Simulation summary

- HfZr2N3 in Immm: r²SCAN+D3(BJ) density of states within about 0.2 eV of the Fermi energy 0.310 states/eV per atom